Computed values

We ran r²SCAN on a (111)-oriented surface of TlLaTeSe [F4̄3m, cubic] and found that its surface energy is 0.42 J/m².

We ran r²SCAN on half-Heusler VCoSb and found that its net magnetic moment is 0.33 μB per atom. In the lab, it shows a saturation moment per atom of 0.06 μB (C1b, annealed at 850 C, weak itinerant ferromagnet, static magnetization).

When ZrTa2N [P4/nmm] is calculated with Ziman's formula (on r2SCAN's electron-phonon coupling, with PBEsol's spin-orbit correction), the rise of the phonon-limited resistivity with temperature at 300 K in r2SCAN, with any correction for spin-orbit coupling is 0.372 % per K.

We ran r²SCAN on CaPt₅ [P6/mmm, hexagonal] and found that its formation energy is -0.59 eV per atom.

We ran r²SCAN on W₃S₄ [R3̄, rhombohedral] and found that its formation energy is -0.59 eV per atom.

We ran r2SCAN+U on Zn₁₀Ni₃O₁₆ [C2/m, monoclinic] (temperature: 300) and found that its share of the heat-carrying phonons' scattering that is by four-phonon collisions at 300 K by the Boltzmann equation in r2SCAN+U is 18.1 % and its free path beyond which half of the heat is carried at 300 K by the Boltzmann equation in r2SCAN+U is 26.1 nm.

We ran r2SCAN+rVV10 on Y₄ZrN₅ [I4/m, tetragonal] and found that its formation energy is -2.04 eV per atom.

We ran HSE06 on Sc2Ni2SnTe [P-4m2] (temperature: 300) and found that its lattice thermal conductivity along c at 300 K by the Boltzmann equation in HSE06 is 10.76 W/(m K) and its rise in the lattice thermal conductivity in HSE06 at 300 K with one isotope of each element is 4.9 %.

We ran r²SCAN on Li2CuSi [F-43m] and found that its density is 3.58 g/cm³, its cohesive energy is 3.21 eV/atom and its states at Fermi level is 0.25 per eV per atom.

We ran linear response in r2SCAN on rock-salt vanadium(IV) carbide (spin-orbit: if heavy) and found that its electron-phonon coupling λ is 0.98.

We ran r²SCAN on LuPt₂Ga₂ [P3̄m1, trigonal] and found that its density is 12.48 g/cm³, its energy above competing phases is 132 meV/atom, its cohesive energy is 5.19 eV/atom and its states at Fermi level is 0.25 per eV per atom.

We ran r2SCAN+rVV10 on Cs₂InGaTe₄ [C2/c, monoclinic] and found that its formation energy is -0.90 eV per atom.

When Na2TaNbO4 [P-3m1] is calculated with r²SCAN, the volume is 10.9 Å³ per atom.

When As2O2S [Pc] (gap: HSE06, wavelength: 193, period: 100, width: 30, height: 150) is calculated with Meep, on r2SCAN+rVV10 with the gap of HSE06, the wire-grid extinction ratio at 193 nm is 34.6 dB and the wire-grid transmittance at 193 nm is 28 %.

When sodium hafnate [C2/m, monoclinic] is calculated with r²SCAN, the bulk modulus is 95 GPa.

When LaP [P63/mmc] is calculated with HSE06, the calculated band gap is 0.20 eV.

We ran r2SCAN+rVV10 on CsSnSb [P6₃mc, hexagonal] and found that its density is 5.08 g/cm³ and its cohesive energy is 2.80 eV/atom.

We ran r²SCAN on AlSi4C4N [R3m] and found that its volume is 10.4 Å³ per atom.

When hafnium monosilicide [F4̄3m, cubic] is calculated with HSE06+D3, the calculated least direct gap is 0.46 eV, the calculated band gap with spin-orbit coupling is 0.36 eV, the density is 6.36 g/cm³ and the energy above competing phases is 1657 meV/atom. Experimentally, HfSi (FeB type, Pnma) has a density of 10.27 g/cm³.

We ran Boltzmann equation in PET-MAD, on a structure that the potential relaxed and DFT didn't on PbCu6O8 [Fm-3m] (temperature: 300, grain: 50) and found that its share of the lattice thermal conductivity that is tunnelling between modes at 300 K by the Boltzmann equation in a learned potential is 2.83 %, its share of the heat-carrying phonons' scattering that is by four-phonon collisions at 300 K by the Boltzmann equation in a learned potential is 4.1 %, its free path beyond which half of the heat is carried at 300 K by the Boltzmann equation in a learned potential is 69.3 nm, its lattice thermal conductivity along a at 300 K by the Boltzmann equation in a learned potential is 11.21 W/(m K), its lattice thermal conductivity along b at 300 K by the Boltzmann equation in a learned potential is 11.21 W/(m K) and its lattice thermal conductivity along c at 300 K by the Boltzmann equation in a learned potential is 11.21 W/(m K).

We ran r²SCAN on Y₆Bi₂O₆Te [I4/mmm, tetragonal] and found that its least plasma energy over polarisations is 0.01 eV, its ratio of the second-greatest to the greatest of the three principal plasma energies is 1, its share of sunlight that a flat surface absorbs is 56 %, its transmittance of daylight through a film 10 nm thick is 94 %, its plasmonic quality −ε1/ε2 at 633 nm is 0.00 and its reflectance at 633 nm is 12 %.

We ran r2SCAN, from the elastic constants on MgGeN2 [I-42d] and found that its longitudinal sound speed of a polycrystal is 7.95 km/s, its shear sound speed of a polycrystal is 4.44 km/s and its Debye temperature from the elastic constants is 637 K.

When SrHg3Ti4O12 [R3] is calculated with r2SCANh (remark: without LO-TO splitting), the highest zone-center phonon frequency is 760 cm⁻¹.

We ran r2SCAN+rVV10 on GeSbSe [P3̄m1, trigonal] and found that its density is 5.44 g/cm³, its energy above competing phases is 63 meV/atom, its cohesive energy is 3.27 eV/atom and its states at Fermi level is 0.03 per eV per atom.

We ran r²SCAN on Sn₃GeO₈ [Cmmm, orthorhombic] and found that its shear modulus is 107 GPa and its Young's modulus is 277 GPa.

When Pb₄Lu₂O₇ [Iba2, orthorhombic] is calculated with r²SCAN, the bulk modulus is 23 GPa.

We ran r2SCAN+rVV10 on CaMg2Se3 [P-3m1] and found that its shear modulus is 41 GPa and its Young's modulus is 102 GPa.

When the (10-13) surface of In7GaSe8 [P63mc] is calculated with r²SCAN (remark: perhaps lowered by a distortion), the surface energy is 0.53 J/m².

We ran r2SCAN+U on Na₄NiO₃ [P2₁/c, monoclinic] and found that its net magnetic moment is 0.00 μB per atom.

We ran derived from AMSET without the carriers' screening of phonons (r2SCAN's bands fitted to HSE06's, with spin-orbit coupling), and from the phonons' Boltzmann equation (r2SCAN) on YCuZnAs₂ [P3m1, trigonal] (temperature: 300) and found that its peak figure of merit with electrons at 900 K for the lattice scaled from 300 K is 1.80.

We ran PBEsol on FeCo₃Ga₄ [Im3̄m, cubic] and found that its net magnetic moment is 0.00 μB per atom.

We ran r²SCAN on Ba₄SrSn₅O₁₅ [P4/mmm, tetragonal] and found that its net magnetic moment is 0.00 μB per atom.